First-principles data

Calculations on an O atom (bonded to 2 In and 1 Ga; 2.64 Å from the defect) at interstitial H (charge +1; as a hydroxyl; nearest metals Ga at 2.3 Å, Ga at 2.6 Å, In at 2.8 Å, In at 3.1 Å and In at 3.1 Å) in amorphous InGaZnO4 (cooled at 3 K/ps) with r2SCAN (remark: such values missed their lab check; a learned potential made the glass) yield a ¹⁷O quadrupolar coupling constant C_Q of 5.68 MHz and an EFG asymmetry parameter η of 0.29.
Calculations on Cu on Zn's site next to Sn on Zn's site in wurtzite ZnO (space group P63mc) (charge +1) with r2SCAN yield a Bader charge on a single Zn atom at 3.7 Å from the defect centre of 1.27 e, an avg. Bader charge (2 Zn sites, 3.9 Å from defect center) of 1.27 e, an avg. Bader charge (2 Zn sites, 4.0 Å from defect center) of 1.27 e, an avg. Bader charge (2 Zn sites, 4.3 Å from defect center) of 1.27 e, a Bader charge on a single O atom at 4.3 Å from the defect centre of -1.27 e and an avg. Bader charge (2 Zn sites, 4.7 Å from defect center) of 1.28 e.
Calculations on the Cu + Bi system (two neutral atoms in free space) (energy: CM frame, scattering: classical, potential: repulsive part, state: lowest found) with scalar-relativistic MP2 (remark: not checked against measurements) yield a momentum-transfer cross section at 100 eV of 4.73 Å² and a momentum-transfer cross section at 300 eV of 3.09 Å².
With r2SCAN, we obtain for an O atom (bonded to 1 In, 1 Ga and 1 Zn at 1.83 to 2.13 Å) in amorphous In-Ga-Zn oxide (In:Ga:Zn = 2:2:1) (defect-free, quenched sample 5) (remark: such values missed their lab check; a learned potential made the glass) a ¹⁷O quadrupolar coupling constant C_Q of 3.91 MHz and an EFG asymmetry parameter η of 0.44.
Calculations on H3PO4-assisted hydrolysis of the Si–N bond in the silicon nitride cluster model Si(NH2)2F-N(SiH3)2 in aqueous solution (3 added explicit waters, c(etchant) = 1 mol/L, along the associative path) with B3LYP-D4/C-PCM (remark: this method missed its lab check; ωB97M-V's Si-N barriers are far below those from measured etch rates) yield a Gibbs free energy increase at 25 °C between the two points that define the ωB97M-V barrier of 23.4 kJ/mol.
With LDA, we obtain for Hf0.75Zr0.25O2 (polar orthorhombic Pca2₁) doped with Al on 12.5% of the cation sublattice and charge-balanced by vacancies on 3.12% of O sites (zero stress, single Hf21Zr7Al4O62 SQS, single domain, axis 1 ∥ long axis, axis 3 ∥ P (fluorite reference)) (remark: not checked against measurements) a C11 of 295 GPa, a C22 of 366 GPa, a C33 of 356 GPa, a C23 of 122 GPa, a C13 of 88 GPa and a C12 of 119 GPa.
Calculations on the gas-phase dissociative ionization e⁻ + RuF2(CO)4 → RuF2(CO)3 + CO⁺ + 2 e⁻ with PBE0-D3(BJ)//ωB97X-D3(BJ) (remark: not checked against measurements) yield a 0 K thermochemical threshold energy of 14.98 eV.
Calculations on polar orthorhombic (Pca21) Hf0.5Zr0.5O2 with Ti on 6.25% of the cation sites (biaxially strained (+3%) (111) film, single Hf15Zr15Ti2O64 SQS, coherent polarization reversal by exchange of the polar and nonpolar spacer layers) with r²SCAN+rVV10 (remark: not checked against measurements) yield a ΔE between final and initial polarization states, E_final − E_initial, with dopants kept on their original sites of 0.4 meV per formula unit, a Ps = ΔP/2 along the c axis of 37.6 μC/cm² and a spontaneous polarization Ps perpendicular to the film plane of 21.3 μC/cm².
With r²SCAN+rVV10, we obtain for a free-standing (111) film of 5 cation layers cut from monoclinic (P21/c) Hf0.5Zr0.5O2 (Hf and Zr in alternate planes, with 6 H2O taken up on each face per 49 Å² cell) (remark: not checked against measurements; some molecules are loosely bound and turn easily; sensitive to the arrangement of H) a mean d(M–O_3c) on the lower-E_vac face of 2.11 Å, a mean net Bader charge of O with 3 nearest-neighbor cations at the face with the lower E_vac of -1.31 e, a mean d(M–O_4c) on the lower-E_vac face of 2.18 Å, a mean net Bader charge of O with 4 nearest-neighbor cations at the face with the lower E_vac of -1.35 e, a ⟨d(OH–cation)⟩ for OH bound to 1 cation (lower-vacuum-level surface) of 2.19 Å and an average OH Bader charge on the termination with the lower vacuum level (species bound to 1 cation) of -0.70 e.
With PBEsol on rescaled r²SCAN geometries (VASP), we obtain for O_i at the (111) ESF in silicon (space group No. 227) (charge state 0, relative to its most stable bulk site) (remark: not checked against measurements) a site energy ΔE for 2-fold Si coordination, 1.8 Å from the central plane of the planar defect of -0.002 eV and a site energy ΔE for 2-fold Si coordination, 3.1 Å from the central plane of the planar defect of -0.002 eV.
With rev-vdW-DF2, we obtain for MeSH adsorbed on bare cubic TaN(100), distorted (non-dissociative adsorption, θ = 0.65 nm⁻²) (remark: the thin slab distorts; the surface is metastable, as it has a lower form) a minimum S-Ta distance between adsorbate S and surface Ta of 2.61 Å.
Calculations on aluminum-on-lithium-site plus lithium monovacancy pair in LiAl3 (space group No. 221) with PBEsol (remark: not checked against measurements) yield an association energy (Li vacancy and Al on Li's site, positive if bound) of 0.01 eV.
With HSE06 + transition-state theory with r²SCAN prefactors, we obtain for oxygen vacancy in 1:2:1 amorphous In-Ga-Zn oxide (In:Ga:Zn cation ratio) (S1 (171-atom structural model)) (remark: a learned potential made the glass; not checked against measurements) an activation energy of diffusion for the defect in the +2 charge state, 100–400 °C of 1.60 eV and a log10 of the Arrhenius prefactor of the diffusivity in cm²/s for charge +2 between 100 and 400 °C of -0.3.
With LAK on r²SCAN geometries, we obtain for a Ga atom (neighbours O at 1.83, 1.83, 1.86 and 1.88 Å; nearest metal Ga at 2.87 Å; 3.99 Å from the defect) at interstitial H (charge 0; as a hydroxyl; nearest metals Ga at 2.1 Å, Ga at 2.5 Å, Ga at 2.6 Å, Ga at 3.0 Å and Ga at 3.0 Å) in Ga2O3 in the amorphous state (remark: a learned potential made the glass; it may ionize in a larger cell; this form is never the stable one in HSE06) a local s spin magnetization inside the PAW sphere of 0.004 electrons, a p-projected spin density integrated over the atomic PAW sphere of 0.002 electrons and a net spin of d character in the atom's projector augmented-wave sphere of 0.001 electrons.
With a collision-limit estimate on ωB97M(2)//PBE0-D3(BJ) with Lindemann falloff, we obtain for the gas-phase reaction CF2CO → CF2 + CO (remark: not checked against measurements) a log₁₀ kub (s⁻¹), upper bound at T = 300 °C and p(N2) = 100 Pa of 6.9.
Calculations on one Au atom on free-standing pristine monolayer 1T-HfSe2 with r²SCAN+rVV10 (remark: not checked against measurements) yield a barrier to cross the sheet from its landing position of 1.70 eV and a through-plane migration barrier across the sheet from the deepest site of 1.71 eV.